Computed values

At the HSE06 on r2SCAN geometries level, a Zn atom (bonded to 4 O at 1.89 to 2.22 Å) in amorphous InGaZnO4 (defect-free, quenched sample 8) (remark: such values missed their lab check; a learned potential made the glass) shows a ⁶⁷Zn quadrupolar coupling constant C_Q of 38.0 MHz.